DFT-r2SCAN run on Mo(Fe) Σ3 (112)/[1-10] symmetric tilt grain boundary, bcc Mo host with Fe at the boundary, most stable solute configuration, Γ = 1/0.73 atoms/nm² finished: r_min(Fe–Mo) measured from the solute = 2.67 angstrom, net atomic charge of the Fe solute (Bader) = -0.07 e, magnetic moment of the Fe solute (Hirshfeld) = 2.71 μB, V_Voronoi of the Fe solute = 15.5 Å³